First-principles data

PdCuSn (P4/nmm) by OFR2 (remark: doubtful) -> electronic DOS in a window of about ±0.4 eV centered on the Fermi energy 0.464 states/eV per atom
D022 TaAl3 (I4/mmm), Ti substituting for Al (site 1 of 2), 6.67% Ti by r2SCAN meta-GGA -> unit-cell parameter a 3.871 Å, length of lattice vector c 8.437 Å, average nearest-neighbor distance at the 12-coordinate dopant site 2.834 Å, relative change in mean atomic volume 1.054 %
Ir2Co (C2/m), (100) surface, 9.3 Å film by BLYP (remark: doubtful: it includes the strain energy of another functional's geometry) -> γ_surf 2.22 J/m2
In2GaAs2Sb (P-3m1), substitutional silicon on the gallium site, 1 in 4 by DFT (PBEsol) -> electronic DOS in a window of about ±0.4 eV centered on the Fermi energy 0.458 states/eV per atom
HgZn4S3Te2 (R3m) by PBEsol+D3(BJ) (remark: doubtful: the gap is so narrow that the bands may be crossed or inverted) -> theoretical bandgap energy 0.11 eV
PdPS (palladium phosphide sulfide) (P213) by r2SCAN meta-GGA -> unit-cell parameter a 5.856 Å
LaPSe(010) slab (Pnma), 11.6 Å film by r2SCAN meta-GGA -> average nearest-neighbor distance 2.681 Å, distance between the top and bottom atomic planes of the slab 10.30 Å, shortest nearest-neighbor distance 2.137 Å
In2Ga2SSe3 (P3m1), neutral S interstitial, 48-atom cell by HSE06+D3(BJ) -> theoretical widest DOS gap near the Fermi level EF 1.588 eV, theoretical energy of the lowest unoccupied state relative to the highest occupied state 1.588 eV